According to r²SCAN, CrCoRuGa (space group F-43m, cubic) has a d ln μ/d ln V of the magnetic moment μ of 1.80 and a modulus of hydrostatic compression of 200 GPa. At the r²SCAN level, NbMnRhGa (space group F-43m, cubic) shows an average spin moment per Mn atom including induced moments of 3.25 μ_B. According to r2SCAN+rVV10, C40H28CuN2O6 (space group P-1) has a saturation magnetisation μ_0M_s of 0.016 T. According to r²SCAN, Zr5Al2Te2 (space group Cmce, orthorhombic) has a worst-axis ρ_0λ of 61.2 ×10⁻¹⁶ Ω m². According to r²SCAN, NbFeOsAl (space group F-43m, cubic) has an average volume per atom of 14 Å³ per atom. At the r²SCAN level, K4Mg3H10 (space group I4/mmm, tetragonal) shows a m*_DOS (electrons) of 1.3 m_e, a CB effective density of states at 300 K of 3.9e+19 cm^-3, an E_CB2 − E_CB1 of 0.67 eV, a hole eff. mass of 1.1 m_e, a density-of-states mass m_d* for holes of 2.0 m_e and a N_v at 300 K of 6.8e+19 cm^-3. According to r²SCAN, CaCo5P3 (space group Cmcm, orthorhombic) has a d ln μ/d ln V of the magnetic moment μ of 2.10 and a modulus of hydrostatic compression of 174 GPa. According to r²SCAN, Zr2TiIr3 (space group Immm, orthorhombic) (remark: metallic, and in good metals electrons carry most of the heat) has a bulk-to-shear modulus ratio of 2.50, a longitudinal elastic wave velocity (v_l) of 4.98 km/s, a sound velocity v_T (shear mode) of 2.55 km/s, an average sound velocity of 2.85 km/s, a θ_Debye of 329 K and a lower limit of lattice thermal conductivity of 0.84 W/m-K. At the r2SCAN+rVV10 level, Ag2CdSnSe2S2 (space group C2, monoclinic) shows a principal EFG component V_zz at the Se site of 26.5 ×10²¹ V/m², a Se quadrupolar asymmetry parameter η_Q of 0.45, a principal EFG component V_zz at the S site of 11.0 ×10²¹ V/m², a S quadrupolar asymmetry parameter η_Q of 0.53, a magnitude of the S quadrupole coupling constant of 18.4 MHz and a highest NQR transition frequency for S of 9.64 MHz. At the r2SCAN+rVV10 level, RbAgZnTe2 (space group Cmme, orthorhombic) shows an average Bader charge of Rb of 0.82 e, an average Bader charge of Ag of 0.07 e, an average Bader charge of Zn of 0.60 e and an average Bader charge of Te of -0.75 e. At the r²SCAN level, CuGa (space group P6/mmm, hexagonal) shows a bare Drude plasma energy of 6.78 eV, an unscreened plasma energy (minimum over polarisation directions) of 6.39 eV, a lowest-energy plasmon of 13.67 eV, a localised surface plasmon Q factor (−ε_1/ε_2) for 633 nm light of 0.48, a solar-weighted absorptance of an optically thick sample of 26 % and a T_vis of a 10 nm film of 17 %. At the r²SCAN level, Ba8Sc (space group I4/mmm) shows a first-neighbor distance r(Ba–Sc) of 4.03 Å and a distance between nearest barium atoms of 4.24 Å. At the r2SCAN+rVV10 level, palladous nitrate (space group P21/c, monoclinic) shows a C46 of -0.8 GPa. At the r²SCAN level, Sc2Ni3Si (space group R-3m, rhombohedral) shows a density of states at the Fermi level of 0.48 per eV per atom. At the r²SCAN level, Mg3Pt3CuZn2 (space group P-62m) shows an interband ε_2 at 0.5 eV of 43, an interband ε_2 at 0.75 eV of 48, an interband ε_2 at 1 eV of 29, an interband ε_2 at 1.25 eV of 24, an interband ε_2 at 1.5 eV of 23 and an interband ε_2 at 2 eV of 13. At the r2SCAN with spin–orbit coupling level, InGaF6 (space group R-3) shows an energy separation of the spin-split valence bands of 0.00 meV, a k-linear spin-splitting coefficient of the valence band of 0.00 eV Å, a conduction band spin-splitting energy of 0.00 meV and a spin-splitting parameter α of the conduction band of 0.00 eV Å. According to r2SCAN+rVV10, BaAg2SnTe3S (space group P1) has a pressure coefficient of the band gap dE_g/dP of -77.2 meV/GPa, a calculated V(dE_g/dV) of 2.31 eV, a calculated volume deformation potential of the minimum direct band gap of 2.31 eV and a modulus of hydrostatic compression of 29.9 GPa. At the r2SCAN+rVV10 level, C14H10CuN2O11Sr (space group P-1, triclinic) shows a number of 3d electrons per copper atom in filled states of 9.2, a Cu 3d-band center vs. VBM (occupied states) of -1.82 eV, a number of 2p electrons per carbon atom in filled states of 2.3, a C 2p-band center vs. VBM (occupied states) of -5.34 eV, a number of 2p electrons per oxygen atom in filled states of 4.8 and an O 2p-band center vs. VBM (occupied states) of -3.40 eV. According to HSE06, Rb2KUTe4 (space group P2/m, monoclinic) has a calculated bandgap of 0.9 eV. At the r²SCAN level, Ag2ZnO4 (space group I41/a, tetragonal) shows a m_e* of 2.00 m_e. According to r²SCAN, CoNi2ZnN (space group P4/mmm, tetragonal) has an average Bader charge of Co of 0.46 e, an average Bader charge of Ni of 0.29 e, an average Bader charge of Zn of 0.27 e and an average Bader charge of N of -1.30 e. According to r²SCAN, CaAuZn2 (space group Cmcm, orthorhombic) has an optical dielectric constant (real part, 633 nm) of -16 and an imaginary permittivity ε″ at 633 nm of 14. According to r²SCAN, LaCo2SiP (space group I4mm) has a saturation magnetisation μ_0M_s of 0.23 T and an electron spin polarisation at ε_F of -5 %. At the HSE06 level, SrCa2As2 (space group P-3m1, trigonal) shows a calculated bandgap of 2.2 eV.